DFT results

Compound  Space group  System  Method  Result
Zr3Ni3Sb4  I-43d  (110)-oriented surface  the study of adsorption in HSE06 (starting from r2SCAN's structures)  Ead of C using HSE06 2.32 eV
La12RuIr6  R-3  (0001)-oriented surface  the study of adsorption in HSE06 (starting from r2SCAN's structures)  Ead of C using HSE06 2.76 eV; E_ads of CH3 (HSE06) 0.52 eV; atomic carbon adsorption energy minus CH3 adsorption energy with the HSE06 hybrid functional 2.25 eV